Crystal, System, Functional, Remark, Result
BH2 adsorbate on Rh(211), -, r²SCAN+rVV10//rev-vdW-DF2, the same calculation in rev-vdW-DF2 missed its lab check; the slab's lower magnetic state isn't used, formation energy w.r.t. BH3(g) + H2(g) -2.85 eV
CH3C(C)C(C)CH adsorbate on Ru(10-11), -, optB88-vdW//rev-vdW-DF2, the same calculation in rev-vdW-DF2 missed its lab check, formation energy w.r.t. CH4(g) + H2(g) 5.32 eV
Mo(CH3)F5 adsorbate on Mo(111), -, RPBE//rev-vdW-DF2, the same calculation in rev-vdW-DF2 missed its lab check, "ΔE_form (ref. Mo(s), CH4(g), HF(g), H2(g)) -2.62 eV"
single Cl-for-O substitution in amorphous-phase InGaZnO4, "O site originally coordinated by two Ga (1.83, 1.85 Å) and one Zn (1.96 Å), Fermi level at the CBM, referenced to ½Cl2 and ½O2", HISS, "a learned potential made the glass; not checked against measurements; one site in one model; the ion has left its site, so it's more like an interstitial near a neutral vacancy", formation energy in charge state -1 3.56 eV
AlHF adsorbed on Al-terminated Al3Ta(110), -, r²SCAN+rVV10//rev-vdW-DF2, the same calculation in rev-vdW-DF2 missed its lab check, energy of formation from Al(s) and HF(g) -1.98 eV
CH3C(O)2CHC(CH3)O adsorbate on Cu(111), -, r²SCAN+rVV10//rev-vdW-DF2, the same calculation in rev-vdW-DF2 missed its lab check, "formation energy taking CH4(g), H2O(g) and H2(g) as reference states 6.05 eV"
Al(Me-amd) adsorbed on Al-terminated θ-CuAl2(001), "Me-amd: N,N'-dimethylacetamidinate", r²SCAN+rVV10//rev-vdW-DF2, the same calculation in rev-vdW-DF2 missed its lab check, "ΔE_form (ref. Al(s), CH4(g), NH3(g), H2(g)) 3.33 eV"
AlH(acac) adsorbed on Ir(111), acac: acetylacetonate, optB88-vdW//rev-vdW-DF2, the same calculation in rev-vdW-DF2 missed its lab check, "ΔE_form (ref. Al(s), CH4(g), H2O(g), H2(g)) 0.59 eV"